Computed values

Task: estimate the DFT (LDA) result for Ga2Al3BN6 (Cm, #8).
Answer: m_e* 0.34 m_0

Task: estimate the DFT (r2SCAN) result for Ag2YInSe4 (I-4, #82) (remark: doubtful).
Answer: orientationally averaged effective hole mass (harmonic average) 1.952 m_0